Computed values

diffusion of the interstitial C along the Σ3 (111)[1-10] symmetric tilt grain boundary in CsCl-type NiAl / RPBE (remark: not checked against measurements) / migration activation energy E_a,m parallel to [11̄0] 0.81 eV / migration activation energy E_a,m parallel to [112̄] 0.81 eV / lowest activation energy for migration along the boundary minus that in the bulk 0.41 eV / migration barrier in the easiest direction minus the bulk's, plus the segregation energy -0.73 eV
the reaction CHCHCHC* → CHCHC* + CH* on Ru(10-11) / rev-vdW-DF2 / breaking C–C bond length in the transition state 1.90 Å / ν_imag of the transition state (magnitude, slab frozen) 439 cm⁻¹ / net charge on the adsorbate at the saddle point (Bader partitioning) -1.13 e / zero-point vibrational energy correction to the forward reaction barrier -0.05 eV
isolated Cu adatom on the clean p(2×2) buckled-dimer Ge(100) surface, before reaction with the surface / PBEsol (remark: the same calculation in r2SCAN+rVV10 missed its lab check; an atom lies within the surface) / single-atom adsorption strength relative to the gas-phase atom (higher = more strongly bound) 3.22 eV
α-cristobalite SiO₂(101) with 4.9 Q³ silanols/nm², N atom (in C6H20HfN3O3Sn; bonded to 2 C, Sn and Hf) of the adsorbed product of the step Sn-O-H* + Hf(NMe2)4 → Sn-O-Hf(NMe2)3* + HNMe2 (earlier: SnCl4 binds at O-H and loses Cl as HCl, then H2O replaces the grafted group's Cl with OH, releasing HCl (three times)), surface concentration Γ = 0.61 nm⁻² / PBEsol ΔSCF on r²SCAN+rVV10 geometries (remark: not checked against measurements; the product may have lower forms) / N 1s core-level shift with respect to N bound to 2 C and Hf in gas-phase Hf(NMe2)4 1.55 eV